Computed values

Compound	Space group	System	Functional	Remark	Result
WLa₂O₆	I-42m	-	PBEsol+U	doubtful	me* 3.28 mₑ
TaTiO₄	R-3m	-	revPBE	-	DOS near EF (about ±0.2 eV) 0.675 states/eV per atom; spin polarisation of the electronic states near the Fermi level 95.46 %; maximum site-projected spin moment 0.764 μB
V₃ZrO₈	C2/m	-3% [010] uniaxial strain	GGA-PBEsol	-	DOS near EF (about ±0.4 eV) 0.505 states/eV per atom; spin polarisation of the electronic states near the Fermi level 81.66 %; maximum site-projected spin moment 0.986 μB; strain energy 9.006 meV per atom; uniaxial stress (tension positive) -9.629 GPa
SiGe	P-3m1	-4.5% uniaxial strain along [0001], other dimensions held	DFT-LDA	-	softest optical mode frequency at q = 0 (negative if unstable) 57.65 cm-1
Ga₂InSb₃	P3m1	external pressure of 1.5 GPa	GGA-PBE	-	calculated E_gap 0.00 eV
Sn₃CdO₄	P4mm	-	SCAN	-	me* 0.94 mₑ
CoTa	Pm-3m	-	r²SCAN	not the ground state	net magnetic moment μ 0.92 Bohr magnetons per atom
HgMg₃Se₄	Pm	-	GGA-PBE	-	me* 0.15 mₑ
ZnHgCd₃Se₅	P1	ordered Cm structure with 33% unlike-atom pairs	r²SCAN	-	calculated E_gap 0.68 eV
Sn₂NiAg₅	Pmmn	-	PET-OMat-S (machine-learned potential)	-	bulk modulus 80 GPa
SnSi₆C₇	R3m	-	r²SCAN	-	mh* (harmonic average over directions) 0.599 mₑ
SnSi₃Ge₄	P3m1	biaxial ε∥ = -1%, (11-20) plane	GFN1-xTB (tight binding)	-	average volume per atom 24.1 Å^3/atom